Calculated properties

1. AuPtSr2N (#123), neutral Au-on-Sr antisite (Au(Sr)), 30-atom cell, from the pure elements: PET-OMat-S (machine-learned potential) formation energy 2.7 eV
2. Fe4LaSr3O12 (#229), neutral La-on-Sr antisite (La(Sr)), 40-atom cell, from the pure elements: PBEsol formation energy -2.1 eV
3. Sn3Ge9Si2 (#1), neutral Si-on-Sn antisite (Si(Sn)) (site 1 of 3), 28-atom cell, from the pure elements: PET-OMat-S (machine-learned potential) formation energy 0.0 eV
4. InGaAl4P6 (P3m1), neutral Al vacancy (site 4 of 4), 48-atom cell, from the pure elements: r2SCAN formation energy 5.1 eV
5. Sn2Sb2Se5 (P-3m1), neutral Se-on-Sb antisite, 36-atom cell, from the pure elements: r²SCAN-L (remark: doubtful: it includes the strain energy of another functional's geometry) formation energy 1.1 eV
6. CsMgInAs2 (C2/m), neutral As vacancy (3-fold site), 30-atom cell, from the pure elements: PET-OMat-S (machine-learned potential) formation energy 1.6 eV
7. ScCo2NiC (P4/mmm), neutral Sc-on-Ni antisite, 30-atom cell, from the pure elements: PET-OMat-S (machine-learned potential) formation energy 0.4 eV
8. ordered W0.875Mo0.125 (#229), neutral W vacancy (V(W)) (next to 2 Mo and 6 W), 32-atom cell, Mo-rich: BEEF-vdW (remark: doubtful: it includes the strain energy of another functional's geometry) formation energy 3.3 eV
9. Sn2Cu3Pd3 (#25), neutral Pd vacancy (V(Pd)) (site 2 of 2), 32-atom cell, from the pure elements: PBEsol formation energy 1.1 eV
10. La4Au2Ag3 (P-3m1), neutral Au-on-La antisite (7-fold site), 36-atom cell, from the pure elements: PBEsol formation energy 0.5 eV
11. Ni4PdCo2Fe (#115), neutral Fe-on-Pd antisite (Fe(Pd)), 32-atom cell, from the pure elements: BEEF-vdW (remark: doubtful: it includes the strain energy of another functional's geometry) formation energy -0.3 eV
12. LiFeSiO4 (Pc), neutral O vacancy (site 2 of 4), 28-atom cell, from the pure elements: WC (remark: doubtful: it includes the strain energy of another functional's geometry) formation energy 4.9 eV